Mn<sub>3</sub>Pt<sub>5</sub> (P4/mmm, No. 123) was studied in PET-OMat-S (machine-learned potential) (remark: not the ground state), where its heat of formation equals -0.34 eV/atom.
Ba<sub>2</sub>BiPO<sub>2</sub>Te<sub>3</sub> (Cm, No. 8) was studied in PBEsol, where its heat of formation equals -1.40 eV/atom.
Sc<sub>4</sub>CuAuAg<sub>6</sub> (I4mm, No. 107) was studied in HSE06, where its heat of formation equals -0.38 eV/atom.
Tl<sub>4</sub>C<sub>2</sub>SeS<sub>5</sub> (C2, No. 5) was studied in PBEsol, where its heat of formation equals -0.04 eV/atom.
Within BEEF-vdW, Pd<sub>3</sub>Au<sub>2</sub>In<sub>2</sub> (C2/m, No. 12) is found to have a heat of formation of -0.36 eV/atom.
La<sub>4</sub>Ti<sub>3</sub>O<sub>12</sub> (R-3, No. 148) was studied in PBEsol, where its heat of formation equals -3.46 eV/atom.
Au4AgSb (C2/m) was studied in PET-MAD-S 1.6 (machine-learned potential) (remark: doubtful: it relaxed to a cell whose proportions differ from the given one's by over 8%), where its heat of formation equals 0.06 eV/atom.
Within r²SCAN+D3(BJ)-ATM+SOC, Rh<sub>7</sub>Li (Fm-3m, No. 225) is found to have a heat of formation of -0.06 eV/atom.
Within SevenNet-0 (machine-learned potential), Ru<sub>3</sub>As (Pm-3n, No. 223) is found to have a heat of formation of 0.20 eV/atom.
InAl<sub>5</sub>P<sub>2</sub>Sb<sub>4</sub> (Cm, No. 8) was studied in PET-MAD-S 1.6 (machine-learned potential), where its heat of formation equals -0.32 eV/atom.
Pt<sub>4</sub>Au<sub>2</sub>Ag<sub>3</sub> (C2/m, No. 12) was studied in r2SCAN, where its heat of formation equals 0.01 eV/atom.
InAl<sub>5</sub>P<sub>2</sub>As<sub>4</sub> (P3m1, No. 156) was studied in HSE06, where its heat of formation equals -0.59 eV/atom.